Simulation summary

| Crystal | Symmetry | Theory | ΔHf [eV atom⁻¹] |
|---|---|---|---|
| InAl2GeO6 | R-3 | r²SCAN+U | -2.55 |